DFT results

crystal  case  theory  remark  result
ferroelectric orthorhombic (Pca2_1) Hf$_{0.5}$Zr$_{0.5}$O$_2$(111) sandwiched between short-circuited Ir(111) electrodes  6 cation planes thick, ordered alloy, fcc Ir strained to fit the film, abrupt single-domain model, polarization counted from cubic fluorite, with 1/2 O added and 1/2 H added for each outermost cation at its top interface, polarized away from the top interface  r²SCAN+rVV10  not checked against measurements  electron barrier shift ΔΦ$_e$ at the upper interface (nonstoichiometric minus stoichiometric) 0.45 eV
amorphous oxide with a metal composition of In:Ga:Zn = 4:1:1  O atom (bonded to 1 In, 1 Ga and 1 Zn at 1.88 to 2.12 Å), defect-free, quenched sample 7  r²SCAN with semicore states  such values missed their lab check; a learned potential made the glass  ¹⁷O QCC (C_Q) 3.35 MHz